Simulation summary

K3VO8 (space group #121), tungsten replacing vanadium (W_V), sublattice concentration 1/4 | DFT (r2SCAN) | a: 6.724 Å | length of lattice vector c: 7.644 Å | ⟨dNN⟩ (dopant site, 8-fold coordination): 1.968 Å | relative variation of the volume per atom: 1.324 %
Cd2Zn2STe3 (space group #6), indium replacing zinc (In_Zn) (next to 4 Te), sublattice concentration 1/8 | DFT (r2SCAN) | a: 7.118 Å | b-axis lattice constant: 4.401 Å | length of lattice vector c: 7.648 Å | ⟨dNN⟩ (dopant site, 4-fold coordination): 2.893 Å | relative variation of the volume per atom: 2.336 %
Sr2Au4InGa3 (space group #115) | DFT (r2SCAN) | a: 4.519 Å | length of lattice vector c: 10.86 Å
HfTiNb2Ge2 (space group #42) | DFT (r2SCAN) (remark: doubtful: the k-mesh, or the interpolation on it, may be too coarse) | a: 5.381 Å | b-axis lattice constant: 5.392 Å
HgZnSn2Sb4 (space group #82), indium replacing tin (In_Sn) (site 2 of 2), sublattice concentration 1/8 | DFT (r2SCAN) | a: 6.410 Å | length of lattice vector c: 12.89 Å | ⟨dNN⟩ (dopant site, 4-fold coordination): 2.829 Å | relative variation of the volume per atom: -0.345 %
Ba2Ti3Se8 (space group #12) | DFT (r2SCAN) | a: 15.44 Å | b-axis lattice constant: 7.575 Å | length of lattice vector c: 6.647 Å | ρ: 4.701 g/cm^3 | mean NN distance: 2.636 Å | conventional-cell β: 107.4 deg
LaCu2GaGe (space group I4mm) | DFT (r2SCAN) | a: 4.246 Å | length of lattice vector c: 10.10 Å
In3Al2NP4 (space group Cm), Hg substituting for Al (next to 4 P), 1 in 6 | DFT (r2SCAN) | a: 6.799 Å | b-axis lattice constant: 3.928 Å | length of lattice vector c: 16.32 Å | ⟨dNN⟩ (dopant site, 4-fold coordination): 2.525 Å | relative variation of the volume per atom: 1.135 %
Ru3Sn7 (space group #229), silicon replacing tin (Si_Sn) (7-fold site), sublattice concentration 1/28 | DFT (r2SCAN) | a: 9.371 Å | ⟨dNN⟩ (dopant site, 7-fold coordination): 2.758 Å | relative variation of the volume per atom: -1.076 %
Ba4PdSeI2 (space group #10) | DFT (r2SCAN) | a: 8.286 Å | b-axis lattice constant: 4.676 Å | length of lattice vector c: 8.767 Å
kyanite (Al2SiO5), iridium replacing silicon (Ir_Si) (site 2 of 2), sublattice concentration 1/4 | hybrid DFT (HSE06) | a: 5.573 Å | b-axis lattice constant: 7.255 Å | length of lattice vector c: 8.041 Å | ⟨dNN⟩ (dopant site, 4-fold coordination): 1.889 Å | relative variation of the volume per atom: 3.493 %
ScHf4N5 (space group #166) | DFT (r2SCAN) | a: 3.196 Å | length of lattice vector c: 39.13 Å
SrSn2Ge2 (space group #164) | DFT (r2SCAN) | a: 4.818 Å | length of lattice vector c: 6.994 Å | ρ: 5.554 g/cm^3 | mean NN distance: 2.850 Å | shortest interatomic contact: 2.735 Å
CrAl12 (space group #204) | DFT (r2SCAN) | a: 7.454 Å | ρ: 3.013 g/cm^3 | mean NN distance: 2.652 Å | shortest interatomic contact: 2.652 Å
HfGeO4 (space group #88), chromium replacing germanium (Cr_Ge), sublattice concentration 1/4 | DFT (r2SCAN) | a: 4.859 Å | length of lattice vector c: 10.50 Å | ⟨dNN⟩ (dopant site, 4-fold coordination): 1.793 Å | relative variation of the volume per atom: 0.007 %
LuPO4 (space group #88), magnesium replacing lutetium (Mg_Lu), sublattice concentration 1/4 | DFT (r2SCAN) | a: 4.735 Å | length of lattice vector c: 11.00 Å | ⟨dNN⟩ (dopant site, 8-fold coordination): 2.314 Å | relative variation of the volume per atom: -1.187 %
trirutile-type NiTa2O6, vanadium replacing nickel, sublattice concentration 1/4 | DFT (r2SCAN) | a: 4.740 Å | length of lattice vector c: 9.089 Å | ⟨dNN⟩ (dopant site, 6-fold coordination): 2.091 Å | relative variation of the volume per atom: 0.555 %
NbMo3Se6Te2 (space group #156), phosphorus replacing tellurium (P_Te) (site 1 of 2), sublattice concentration 1/8 | r²SCAN+rVV10 | a: 3.397 Å | length of lattice vector c: 26.40 Å | ⟨dNN⟩ (dopant site, 3-fold coordination): 2.405 Å | relative variation of the volume per atom: -0.991 %
Heusler NbCo2Al (space group #225), cadmium replacing cobalt (Cd_Co), 6.25% Cd-doped | DFT (PBEsol) | a: 5.939 Å | ⟨dNN⟩ (dopant site, 8-fold coordination): 2.671 Å | relative variation of the volume per atom: 2.478 %
Ge2VF8 (space group #12) | r²SCAN+D3(BJ) | a: 13.62 Å | b-axis lattice constant: 5.290 Å | length of lattice vector c: 4.903 Å
Ti3VN4 (space group #65), niobium replacing vanadium (Nb_V), sublattice concentration 1/4 | DFT (r2SCAN) | a: 5.968 Å | b-axis lattice constant: 8.449 Å | length of lattice vector c: 2.986 Å | ⟨dNN⟩ (dopant site, 6-fold coordination): 2.143 Å | relative variation of the volume per atom: 1.644 %
NbW2MoCo8 (space group #115), titanium replacing tungsten (Ti_W), sublattice concentration 1/4 | DFT (r2SCAN) | a: 4.731 Å | length of lattice vector c: 6.709 Å | ⟨dNN⟩ (dopant site, 16-fold coordination): 2.818 Å | relative variation of the volume per atom: 0.090 %
FeAl6 (space group #63), arsenic replacing iron (As_Fe), sublattice concentration 1/4 | DFT (r2SCAN) | a: 7.534 Å | b-axis lattice constant: 6.575 Å | length of lattice vector c: 8.652 Å | ⟨dNN⟩ (dopant site, 10-fold coordination): 2.787 Å | relative variation of the volume per atom: 4.699 %
triclinic CaGe2O5, indium replacing germanium (In_Ge) (site 1 of 3), sublattice concentration 1/8 | DFT (r2SCAN) | a: 5.513 Å | b-axis lattice constant: 5.588 Å | length of lattice vector c: 7.046 Å | ⟨dNN⟩ (dopant site, 6-fold coordination): 2.122 Å | relative variation of the volume per atom: 4.528 %
2H-Ag, substitutional hafnium (Hf_Ag), sublattice concentration 1/36 | DFT (r2SCAN) | a: 2.912 Å | length of lattice vector c: 4.750 Å | ⟨dNN⟩ (dopant site, 12-fold coordination): 2.916 Å | relative variation of the volume per atom: 0.486 %
Ga2Al2As3Sb (space group #8), tellurium replacing antimony (Te_Sb) (site 2 of 2), sublattice concentration 1/6 | DFT (r2SCAN) | a: 7.115 Å | b-axis lattice constant: 4.102 Å | length of lattice vector c: 26.91 Å | ⟨dNN⟩ (dopant site, 4-fold coordination): 2.701 Å | relative variation of the volume per atom: 0.667 %
ThOI2 (space group #160) | r²SCAN+D3(BJ) | a: 4.034 Å | length of lattice vector c: 24.64 Å
Mo4N3 (space group #44) | DFT (r2SCAN) | a: 2.854 Å | b-axis lattice constant: 7.100 Å | length of lattice vector c: 7.494 Å
Pt3Bi4Te2 (space group #157), iodine replacing tellurium (I_Te), sublattice concentration 1/6 | DFT (r2SCAN) | a: 7.144 Å | length of lattice vector c: 5.547 Å | ⟨dNN⟩ (dopant site, 3-fold coordination): 2.808 Å | relative variation of the volume per atom: 0.719 %
CsH4MnO2F4 (space group C2/c) | DFT (PBEsol) | a: 11.89 Å | b-axis lattice constant: 6.552 Å | length of lattice vector c: 9.273 Å
Rb2Mn3O4 (space group P-1), Zn substituting for Mn (site 2 of 2), 1 in 12 | hybrid DFT (HSE06) (remark: not the ground state) | a: 6.001 Å | b-axis lattice constant: 6.651 Å | length of lattice vector c: 8.495 Å | ⟨dNN⟩ (dopant site, 4-fold coordination): 2.002 Å | relative variation of the volume per atom: -0.918 %
ScAgSnS4 (space group #74) | DFT (r2SCAN) | a: 7.576 Å | b-axis lattice constant: 7.636 Å | length of lattice vector c: 10.78 Å